Calculated properties

According to DFT-PBEsol, Co2Pt2Ni3 (C2/m) has an electronic DOS in a window of about ±0.4 eV centered on the Fermi energy of 1.202 states/eV per atom, a spin polarization near the Fermi level of -55.10 % and a maximum local spin moment of 1.819 μ_B.

According to DFT-r2SCAN, Zr on the Sc site (ZrSc) in tetragonal Sc₂HfIn (P4/mmm) (1 in 16) has an electronic DOS in a window of about ±0.4 eV centered on the Fermi energy of 0.928 states/eV per atom.

At the DFT-PBEsol level, Cd on the Cu site (CdCu) in monoclinic La₈CoCu₂ (C2/m) (1 in 6) shows an electronic DOS in a window of about ±0.4 eV centered on the Fermi energy of 1.208 states/eV per atom.

According to DFT-HSE06, a neutral O vacancy (site 3 of 3) in Sr3Ta2O7 (I4/mmm) (24-atom cell) has an electronic DOS in a window of about ±0.4 eV centered on the Fermi energy of 0.234 states/eV per atom.

At the DFT-PBEsol level, Co5Cu3 (Fmm2) shows an electronic DOS in a window of about ±0.4 eV centered on the Fermi energy of 1.048 states/eV per atom, a spin polarization near the Fermi level of -65.19 % and a maximum local spin moment of 1.624 μ_B.

According to vdW-DF2, Se substituting for C in Mo2GaC MAX phase (P63/mmc) (1 in 8) has an electronic DOS in a window of about ±0.4 eV centered on the Fermi energy of 0.646 states/eV per atom.

According to optPBE-vdW, Al on the W site (AlW) (10-fold site) in orthorhombic NbWS₃Te (Pmm2) (1 in 4) has an electronic DOS in a window of about ±0.4 eV centered on the Fermi energy of 0.453 states/eV per atom.

At the DFT-PBEsol level, the neutral Co vacancy (VCo) in cubic HfCo₂ (Fd3̄m) (24-atom cell) shows an electronic DOS in a window of about ±0.4 eV centered on the Fermi energy of 1.295 states/eV per atom, a spin polarization near the Fermi level of -15.71 %, a total spin magnetic moment of the cell of 4.931 μ_B and a maximum local spin moment of 0.419 μ_B.

At the HSE06+D3(BJ) level, Mo2Se3Te (Pm) (remark: doubtful: the average over energy may be far from the value at the Fermi level itself, and can even change the other way) shows an electronic DOS in a window of about ±0.4 eV centered on the Fermi energy of 0.125 states/eV per atom.

According to DFT-HSE06, the neutral Si vacancy (VSi) (site 6 of 6) in monoclinic SnSi₃C₂Ge₂ (Pm) (32-atom cell) has an electronic DOS in a window of about ±0.4 eV centered on the Fermi energy of 0.107 states/eV per atom.

According to r2SCAN+SOC, Ir2ZnGa (P4/mmm) has an electronic DOS in a window of about ±0.4 eV centered on the Fermi energy of 0.294 states/eV per atom.

At the DFT-HSE06 level, a neutral Y-on-Sc antisite (site 2 of 3) in YSc5S6 (C2/m) (36-atom cell) shows an electronic DOS in a window of about ±0.4 eV centered on the Fermi energy of 0.426 states/eV per atom.

At the DFT (LDA) level, In substituting for Hf in Hf2S (P63/mmc) (1 in 16) shows an electronic DOS in a window of about ±0.4 eV centered on the Fermi energy of 0.421 states/eV per atom.

According to DFT-PBEsol, monoclinic Hf₅Nb₃In₄ (Cm) (remark: doubtful: it relaxed to a cell whose proportions differ from the given one's by over 8%) has an electronic DOS in a window of about ±0.4 eV centered on the Fermi energy of 0.812 states/eV per atom, a modulus of rigidity (Hill average) of 43.43 GPa, an E_Hill of 117.0 GPa, a Γ-point frequency of the computational cell's topmost phonon branch of 199.9 cm⁻¹, an energy relative to the composition-weighted average of Nb₂In and Hf₂In in their Cmcm forms of 12.27 meV/atom and a ν (Hill average) of 0.347.

At the DFT-PBEsol level, Zr3NbC4 (Cmmm) shows an electronic DOS in a window of about ±0.4 eV centered on the Fermi energy of 0.257 states/eV per atom.

According to vdW-DF3-opt1, the neutral Nb vacancy (VNb) (site 4 of 4) in rhombohedral Nb₄MoS₁₀ (R3m) (45-atom cell) has an electronic DOS in a window of about ±0.4 eV centered on the Fermi energy of 0.497 states/eV per atom.